a-ZrO2 with an AlZr overlayer by DFT (r2SCAN) (remark: a learned potential made the glass; this method failed a lab check: effective work function on HfO₂) → effective work function 3.75 eV
a-ZrO2 with a Pd overlayer by DFT (r2SCAN) (remark: a learned potential made the glass; this method failed a lab check: effective work function on HfO₂) → effective work function 4.96 eV
a-Al2O3 with an AlTa overlayer by DFT (r2SCAN) (remark: a learned potential made the glass; this method failed a lab check: effective work function on HfO₂) → effective work function 3.77 eV
a-Al2O3 with a Hf3Ru overlayer by DFT (r2SCAN) (remark: a learned potential made the glass; this method failed a lab check: effective work function on HfO₂) → effective work function 3.73 eV
a-SiO2 with a Ti3Sr overlayer by DFT (r2SCAN) (remark: a learned potential made the glass) → effective work function 2.65 eV, vacuum work function of the electrode cleaved from the insulator 2.46 eV, rigid work of separation 2.60 J m-2
Nb3Al on amorphous SiO2 by DFT (r2SCAN) (remark: a learned potential made the glass) → effective work function 3.88 eV, vacuum work function of the electrode cleaved from the insulator 3.92 eV, rigid work of separation 1.58 J m-2
a-ZrO2 with an IrPd overlayer by DFT (r2SCAN) (remark: a learned potential made the glass; this method failed a lab check: effective work function on HfO₂) → effective work function 4.74 eV
a-ZrO2 with a Rh overlayer by DFT (r2SCAN) (remark: a learned potential made the glass; this method failed a lab check: effective work function on HfO₂) → effective work function 4.76 eV
a-HfSiO4 with a Hf3Sc overlayer by DFT (r2SCAN) (remark: a learned potential made the glass; this method failed a lab check: effective work function on HfO₂) → effective work function 4.02 eV
a-ZrO2 with a Hf3Ba overlayer by DFT (r2SCAN) (remark: a learned potential made the glass; this method failed a lab check: effective work function on HfO₂) → effective work function 3.57 eV
a-HfSiO4 with an Os3Ni overlayer by DFT (r2SCAN) (remark: a learned potential made the glass; this method failed a lab check: effective work function on HfO₂) → effective work function 4.67 eV
CoHf on amorphous ZrO2 by DFT (r2SCAN) (remark: a learned potential made the glass; this method failed a lab check: effective work function on HfO₂) → effective work function 3.82 eV
a-Al2O3 with a BeSi3 overlayer by DFT (r2SCAN) (remark: a learned potential made the glass; this method failed a lab check: effective work function on HfO₂) → effective work function 3.77 eV
a-ZrO2 with a Zn overlayer by DFT (r2SCAN) (remark: a learned potential made the glass; this method failed a lab check: effective work function on HfO₂) → effective work function 4.01 eV
a-Al2O3 with a BeNi overlayer by DFT (r2SCAN) (remark: a learned potential made the glass; this method failed a lab check: effective work function on HfO₂) → effective work function 3.97 eV
a-HfO2 with an OsSi3 overlayer by DFT (r2SCAN) (remark: a learned potential made the glass; this method failed a lab check: effective work function on HfO₂) → effective work function 3.88 eV